Simulation summary

Ga2NbTi (space group Pmmm), -0.75% isotropic strain within the (001) plane by LDA → maximum first-shell Ga–neighbour separation r_max 2.855 Å, εzz (z normal to the (001) plane) 0.552 %